DFT results

According to DFT-PBEsol, ruthenium-site cadmium in tetragonal Al3Ru2 (I4/mmm) (1-in-10 replacement) has an average DOS within approximately ±0.4 eV of the Fermi level of 0.287 states/eV per atom. According to DFT-PBEsol, zinc-site indium in hexagonal C2PTa4Zn (P-6m2) (1-in-4 replacement) has an average DOS within approximately ±0.4 eV of the Fermi level of 0.331 states/eV per atom. According to DFT-PBEsol, copper-site rhenium in cubic AlCu2Ti (Fm-3m) (1-in-16 replacement) has an average DOS within approximately ±0.4 eV of the Fermi level of 0.434 states/eV per atom. At the optPBE-vdW level, the neutral iron self-interstitial in tetragonal Ba2F2Fe2OSe2 (I4/mmm) (36-site supercell) shows an average DOS within approximately ±0.4 eV of the Fermi level of 0.408 states/eV per atom, a spin polarization near the Fermi level of -60.38 %, a total magnetization of the cell of 33.95 μB and a maximum atom-resolved spin moment of 3.348 μB. At the DFT-r2SCAN level, tetragonal FeHf2In (P4/mmm) shows an average DOS within approximately ±0.4 eV of the Fermi level of 0.731 states/eV per atom. According to optPBE-vdW, rhombohedral BaCu3S3 (R-3) has an average DOS within approximately ±0.4 eV of the Fermi level of 0.656 states/eV per atom. At the DFT-HSE06 level, gold-site silver (site 2 of 3) in tetragonal Al3Au4Sr2Zn (P-4m2) (12.5% Ag doping) shows an average DOS within approximately ±0.4 eV of the Fermi level of 0.439 states/eV per atom. At the DFT-r2SCAN level, a neutral palladium-on-scandium antisite defect (8-fold site) in rhombohedral CuGaPd2Sc4 (R-3m) (32-site supercell) shows an average DOS within approximately ±0.4 eV of the Fermi level of 0.616 states/eV per atom.